First-principles data

Crystal, Symmetry, Case, Functional, Computed lowest direct bandgap [eV]
CsMg₄SbAs₂, "P4/mmm, no. 123", (100) plane strained biaxially by -1%, DSH, 1.771
SnHg3S4, P-43m, "+2% biaxial strain in the (001) plane, other dimensions held", GGA-PBEsol, 0.971